Simulation summary

Formula	Case	Method	Remark	Zn 2p BE shift vs. mean Zn BE of the defect-free film [eV]
amorphous InGaZnO4 of low density (5.24 g/cm³)	Zn atom (neighbours O at 1.90, 1.98 and 2.06 Å; H at 1.62 Å; nearest metal Zn at 2.77 Å; 1.62 Å from the defect) at an O vacancy holding two H (charge 0; as two H on metals; the missing O was bonded to 2 In and 2 Zn; nearest metals In at 1.9 Å, In at 2.2 Å, Zn at 2.3 Å, Zn at 2.3 Å and Ga at 3.4 Å)	HSE06 ΔSCF on r²SCAN geometries	not checked against measurements; a learned potential made the glass	-0.06